{"formula": "In3SbTe2", "sg": "Immm", "case": "neutral Te vacancy, Te-rich", "xc": "r2SCAN+rVV10", "formation energy [eV]": 2.11}
{"formula": "Cu6Cd3SnGe2S12", "sg": "I-42m", "case": "neutral S vacancy, S-rich", "xc": "r²SCAN", "formation energy [eV]": 1.71}
{"formula": "KAlSb4", "sg": "Pnma", "case": "neutral aluminum monovacancy, Al-rich", "xc": "r2SCAN+rVV10", "formation energy [eV]": 1.75}
{"formula": "SrCaAl4O8", "sg": "Imm2", "case": "neutral aluminum monovacancy, Al-rich", "xc": "r²SCAN", "formation energy [eV]": 11.90}